{"compound": "Hf2V3Rh", "space_group": "No. 166", "method": "DFT-HSE06", "mean density of states in a window of roughly ±0.2 eV centred on E_F [states/eV per atom]": 0.281, "modulus of rigidity (Hill average) [GPa]": 82.05, "Young's modulus E in the Hill approximation [GPa]": 215.3, "elastic stiffness coefficient c11 [GPa]": 281.1, "elastic stiffness coefficient c12 [GPa]": 128.3, "elastic stiffness coefficient c13 [GPa]": 148.1}
{"compound": "Ni5TlAs", "space_group": "No. 123", "method": "LAK", "mean density of states in a window of roughly ±0.2 eV centred on E_F [states/eV per atom]": 0.253}
{"compound": "Sc2FeAl4Ge2", "space_group": "I4/mmm", "method": "PBEsol+SOC", "mean density of states in a window of roughly ±0.2 eV centred on E_F [states/eV per atom]": 0.431}
{"compound": "La2YBiTe2", "space_group": "No. 44", "system": "-1.2% axial strain in the [001] direction", "method": "HSE12", "mean density of states in a window of roughly ±0.2 eV centred on E_F [states/eV per atom]": 0.414, "strain-induced change in total energy [meV/atom]": 0.813, "uniaxial tensile stress (negative in compression) [GPa]": -0.671}
{"compound": "DyPtPb", "space_group": "No. 216", "system": "at the lattice parameters of DyAuPb", "method": "DFT-PBEsol", "mean density of states in a window of roughly ±0.2 eV centred on E_F [states/eV per atom]": 3.625, "avg. Fermi velocity v_F [10⁵ m/s]": 0.918, "DOS spin polarization near E_F [%]": -70.55, "largest on-site spin moment [μ_B]": 4.751}
{"compound": "TiCo2NiSi5", "space_group": "No. 156", "method": "DFT-r2SCAN", "mean density of states in a window of roughly ±0.2 eV centred on E_F [states/eV per atom]": 0.345}
{"compound": "FePt6Ni", "space_group": "No. 123", "system": "(001) plane strained biaxially by -1%", "method": "SCAN+rVV10", "mean density of states in a window of roughly ±0.2 eV centred on E_F [states/eV per atom]": 0.797, "largest on-site spin moment [μ_B]": 3.485}
{"compound": "GaBNSb", "space_group": "No. 35", "method": "mTASK", "mean density of states in a window of roughly ±0.2 eV centred on E_F [states/eV per atom]": 0.179, "avg. Fermi velocity v_F [10⁵ m/s]": 7.267}
{"compound": "AgSe", "space_group": "No. 87", "system": "+1.2% axial strain in the [001] direction", "method": "DFT-r2SCAN", "mean density of states in a window of roughly ±0.2 eV centred on E_F [states/eV per atom]": 0.341, "strain-induced change in total energy [meV/atom]": 1.263, "uniaxial tensile stress (negative in compression) [GPa]": 1.371}
{"compound": "3R-TaSe2", "method": "rVV10", "mean density of states in a window of roughly ±0.2 eV centred on E_F [states/eV per atom]": 0.846, "avg. Fermi velocity v_F [10⁵ m/s]": 2.511}
{"compound": "TaRhNi4", "space_group": "No. 216", "system": "(111) plane strained biaxially by +1%", "method": "DFT-HSE06", "mean density of states in a window of roughly ±0.2 eV centred on E_F [states/eV per atom]": 0.621, "strain-induced change in total energy [meV/atom]": 3.209, "mean in-plane normal stress in the tension-positive convention [GPa]": 4.207}
{"compound": "CoN", "space_group": "P63mc", "method": "DFT-HSE06", "mean density of states in a window of roughly ±0.2 eV centred on E_F [states/eV per atom]": 0.383, "avg. Fermi velocity v_F [10⁵ m/s]": 7.120}
{"compound": "TiPd", "space_group": "P4/nmm", "system": "on the lattice of TiAu", "method": "AM05", "mean density of states in a window of roughly ±0.2 eV centred on E_F [states/eV per atom]": 1.133, "avg. Fermi velocity v_F [10⁵ m/s]": 2.520}
{"compound": "La3Cu2Ge4", "space_group": "No. 12", "system": "+1.2% axial strain in the [100] direction", "method": "DFT-r2SCAN", "mean density of states in a window of roughly ±0.2 eV centred on E_F [states/eV per atom]": 0.428, "strain-induced change in total energy [meV/atom]": 1.068, "uniaxial tensile stress (negative in compression) [GPa]": 1.444}
{"compound": "1T-VS2", "system": "(10-10) plane strained biaxially by -0.5%", "method": "DFT (LDA)", "mean density of states in a window of roughly ±0.2 eV centred on E_F [states/eV per atom]": 0.723, "avg. Fermi velocity v_F [10⁵ m/s]": 3.182}
{"compound": "Ti2Cu3", "space_group": "No. 129", "system": "+3.6% biaxial strain parallel to (001), zero out-of-plane strain", "method": "r²SCAN+D3(BJ)", "mean density of states in a window of roughly ±0.2 eV centred on E_F [states/eV per atom]": 0.354, "DOS spin polarization near E_F [%]": -4.05, "largest on-site spin moment [μ_B]": 0.342, "strain-induced change in total energy [meV/atom]": 34.62, "mean in-plane normal stress in the tension-positive convention [GPa]": 10.69}